DFT results

[DFT-PBE] SrPtAl [P-6m2]: density of states within about 0.4 eV of the Fermi level = 0.605 states/eV per atom
[DFT-PBEsol] hexagonal LaThAg4 intermetallic [P6/mmm, #191], (2+2) SL: density of states within about 0.4 eV of the Fermi level = 0.765 states/eV per atom
[optB86b-vdW] Ti2Nb2Si3Pd [Pmmm]: density of states within about 0.4 eV of the Fermi level = 0.664 states/eV per atom
[DFT-PBEsol] hexagonal MgCu2Sn intermetallic [P63/mmc, #194]: density of states within about 0.4 eV of the Fermi level = 0.265 states/eV per atom
[DFT (LDA)] monoclinic MnSTe [P2/m, #10]: density of states within about 0.4 eV of the Fermi level = 0.575 states/eV per atom, spin polarisation near the Fermi level = -25.95 %, largest spin moment on one atom = 2.649 μB
[DFT (LDA)] monoclinic GaInNAs [Pm, #6], (1+1) SL: density of states within about 0.4 eV of the Fermi level = 0.170 states/eV per atom
[AM05] PtPdTe2Se2 [P2/m], 1 + 1 superlattice: density of states within about 0.4 eV of the Fermi level = 0.403 states/eV per atom
[DFT (r2SCAN)] monoclinic ordered Ta0.5Nb0.5WGeSi3 [Pm, #6], (1+1) SL: density of states within about 0.4 eV of the Fermi level = 0.237 states/eV per atom